First-principles data

Calculations on LaHP₂O₇·3H₂O in Aea2, orthorhombic with r2SCAN+rVV10 yield a mean net atomic charge of La from Bader analysis of 2.34 e, a mean net atomic charge of H from Bader analysis of 0.64 e, a mean net atomic charge of P from Bader analysis of 3.87 e and a mean net atomic charge of O from Bader analysis of -1.45 e.

With r2SCAN, we obtain for ordered ScTa₀.₅Nb₀.₅Ge in P-4m2, tetragonal a mean net atomic charge of Sc from Bader analysis of 1.51 e, a mean net atomic charge of Ta from Bader analysis of 0.32 e, a mean net atomic charge of Nb from Bader analysis of 0.38 e and a mean net atomic charge of Ge from Bader analysis of -1.86 e.

Calculations on Sr4LaIn5 in P4/mmm with r2SCAN yield a mean net atomic charge of Sr from Bader analysis of 1.28 e, a mean net atomic charge of La from Bader analysis of 1.20 e and a mean net atomic charge of In from Bader analysis of -1.26 e.

Calculations on brownmillerite-type In₂Sr₂O₅ with r2SCAN yield a mean net atomic charge of Sr from Bader analysis of 1.61 e, a mean net atomic charge of In from Bader analysis of 1.85 e and a mean net atomic charge of O from Bader analysis of -1.38 e.

Calculations on Sn₈ZnSr₄ in Pmm2, orthorhombic with r2SCAN yield a mean net atomic charge of Sr from Bader analysis of 1.37 e, a mean net atomic charge of Zn from Bader analysis of -0.29 e and a mean net atomic charge of Sn from Bader analysis of -0.65 e.

Calculations on NpLiKTe₃ in P2₁/m, monoclinic with r2SCAN+rVV10 yield a mean net atomic charge of K from Bader analysis of 0.82 e, a mean net atomic charge of Li from Bader analysis of 0.87 e, a mean net atomic charge of Np from Bader analysis of 1.71 e and a mean net atomic charge of Te from Bader analysis of -1.13 e.

Calculations on BiScYSe in R3m, rhombohedral with r2SCAN+rVV10 yield a mean net atomic charge of Y from Bader analysis of 1.57 e, a mean net atomic charge of Sc from Bader analysis of 1.57 e, a mean net atomic charge of Bi from Bader analysis of -1.54 e and a mean net atomic charge of Se from Bader analysis of -1.60 e.

Calculations on CrNaP₂S₆ in P2₁/c, monoclinic with r2SCAN yield a mean net atomic charge of Na from Bader analysis of 0.88 e, a mean net atomic charge of Cr from Bader analysis of 1.40 e, a mean net atomic charge of P from Bader analysis of 1.40 e and a mean net atomic charge of S from Bader analysis of -0.85 e.

Calculations on SnNi₄La₂As₃ in P-4m2, tetragonal with r2SCAN yield a mean net atomic charge of La from Bader analysis of 1.54 e, a mean net atomic charge of Ni from Bader analysis of -0.25 e, a mean net atomic charge of Sn from Bader analysis of 0.13 e and a mean net atomic charge of As from Bader analysis of -0.74 e.

Calculations on ZnRuSi₄ in I4/mcm, tetragonal with r2SCAN yield a mean net atomic charge of Ru from Bader analysis of -1.05 e, a mean net atomic charge of Zn from Bader analysis of 0.38 e and a mean net atomic charge of Si from Bader analysis of 0.17 e.

Calculations on Mn₅LaSi₃ in Cmcm, orthorhombic with r2SCAN yield a mean net atomic charge of La from Bader analysis of 1.57 e, a mean net atomic charge of Mn from Bader analysis of 0.32 e and a mean net atomic charge of Si from Bader analysis of -1.05 e.

Calculations on Sn₂Pd₂ScLa in P-3m1, trigonal with r2SCAN yield a mean net atomic charge of La from Bader analysis of 1.56 e, a mean net atomic charge of Sc from Bader analysis of 1.59 e, a mean net atomic charge of Pd from Bader analysis of -1.12 e and a mean net atomic charge of Sn from Bader analysis of -0.45 e.

Calculations on FeMoF5 in C2/c with r2SCAN+U yield a mean net atomic charge of Fe from Bader analysis of 1.62 e, a mean net atomic charge of Mo from Bader analysis of 2.21 e and a mean net atomic charge of F from Bader analysis of -0.77 e.

Calculations on Ba2Ag2Se3 in C2/m with r2SCAN+rVV10 yield a mean net atomic charge of Ag from Bader analysis of 0.23 e, a mean net atomic charge of Ba from Bader analysis of 1.41 e and a mean net atomic charge of Se from Bader analysis of -1.10 e.

Calculations on GeSe in R3m, rhombohedral with r2SCAN yield a mean net atomic charge of Ge from Bader analysis of 0.69 e and a mean net atomic charge of Se from Bader analysis of -0.69 e.

Calculations on Rh₂TiY₂ in C2/c, monoclinic with r2SCAN yield a mean net atomic charge of Y from Bader analysis of 1.56 e, a mean net atomic charge of Ti from Bader analysis of 0.84 e and a mean net atomic charge of Rh from Bader analysis of -1.98 e.

With r2SCAN, we obtain for RhNiSrSb₂ in P4/nmm, tetragonal a mean net atomic charge of Sr from Bader analysis of 1.41 e, a mean net atomic charge of Ni from Bader analysis of -0.26 e, a mean net atomic charge of Rh from Bader analysis of -0.89 e and a mean net atomic charge of Sb from Bader analysis of -0.13 e.

Calculations on LaHfTiIr2 in I-4m2 with r2SCAN yield a mean net atomic charge of La from Bader analysis of 1.49 e, a mean net atomic charge of Hf from Bader analysis of 1.44 e, a mean net atomic charge of Ti from Bader analysis of 1.34 e and a mean net atomic charge of Ir from Bader analysis of -2.13 e.

With r2SCAN, we obtain for NbTiC₂ in P4/mmm, tetragonal a mean net atomic charge of Ti from Bader analysis of 1.77 e, a mean net atomic charge of Nb from Bader analysis of 1.91 e and a mean net atomic charge of C from Bader analysis of -1.84 e.

With r2SCAN+rVV10, we obtain for BiLa₃ in Pm-3m, cubic a mean net atomic charge of La from Bader analysis of 0.56 e and a mean net atomic charge of Bi from Bader analysis of -1.68 e.

With r2SCAN+rVV10, we obtain for C₁₄H₈I₂N₄ in P2₁/c, monoclinic a mean net atomic charge of C from Bader analysis of 0.25 e, a mean net atomic charge of H from Bader analysis of 0.11 e, a mean net atomic charge of N from Bader analysis of -1.29 e and a mean net atomic charge of I from Bader analysis of 0.41 e.

Calculations on Cu₃LaSi in Cmcm, orthorhombic with r2SCAN yield a mean net atomic charge of La from Bader analysis of 1.56 e, a mean net atomic charge of Cu from Bader analysis of -0.35 e and a mean net atomic charge of Si from Bader analysis of -0.49 e.

With r2SCAN, we obtain for Be₂CaAs₂ in P-3m1, trigonal a mean net atomic charge of Ca from Bader analysis of 1.42 e, a mean net atomic charge of Be from Bader analysis of 1.57 e and a mean net atomic charge of As from Bader analysis of -2.28 e.

With r2SCAN+rVV10, we obtain for CdI2-type MgI₂ in P-3m1, trigonal a mean net atomic charge of Mg from Bader analysis of 1.68 e and a mean net atomic charge of I from Bader analysis of -0.84 e.

Calculations on C7H15ClN2O4 in P1 with r2SCAN+rVV10 yield a mean net atomic charge of C from Bader analysis of 0.21 e, a mean net atomic charge of H from Bader analysis of 0.11 e, a mean net atomic charge of O from Bader analysis of -1.06 e, a mean net atomic charge of N from Bader analysis of -1.11 e and a mean net atomic charge of Cl from Bader analysis of 3.30 e.

With r2SCAN+rVV10, we obtain for UCeLiSe₄ in Imma, orthorhombic a mean net atomic charge of Li from Bader analysis of 0.90 e, a mean net atomic charge of Ce from Bader analysis of 1.82 e, a mean net atomic charge of U from Bader analysis of 2.00 e and a mean net atomic charge of Se from Bader analysis of -1.18 e.

With r2SCAN, we obtain for LaV3O9 in P21/m a mean net atomic charge of La from Bader analysis of 2.31 e, a mean net atomic charge of V from Bader analysis of 2.28 e and a mean net atomic charge of O from Bader analysis of -1.02 e.

With r2SCAN+rVV10, we obtain for C₇H₄Cu₂N₆ in P2₁2₁2₁, orthorhombic a mean net atomic charge of Cu from Bader analysis of 0.73 e, a mean net atomic charge of C from Bader analysis of 0.41 e, a mean net atomic charge of N from Bader analysis of -0.78 e and a mean net atomic charge of H from Bader analysis of 0.09 e.

Calculations on Co₈V in I4/mmm, tetragonal with r2SCAN yield a mean net atomic charge of V from Bader analysis of 1.03 e and a mean net atomic charge of Co from Bader analysis of -0.13 e.

With r2SCAN, we obtain for Zn₂Pt₂ScLa in P-3m1, trigonal a mean net atomic charge of La from Bader analysis of 1.60 e, a mean net atomic charge of Sc from Bader analysis of 1.62 e, a mean net atomic charge of Pt from Bader analysis of -1.64 e and a mean net atomic charge of Zn from Bader analysis of 0.02 e.

With r2SCAN, we obtain for Al₇Ga₆ in C2/m, monoclinic a mean net atomic charge of Ga from Bader analysis of -0.38 e and a mean net atomic charge of Al from Bader analysis of 0.33 e.

With r2SCAN, we obtain for Pd₆RuV₂ in C2/m, monoclinic a mean net atomic charge of V from Bader analysis of 1.23 e, a mean net atomic charge of Ru from Bader analysis of -0.21 e and a mean net atomic charge of Pd from Bader analysis of -0.37 e.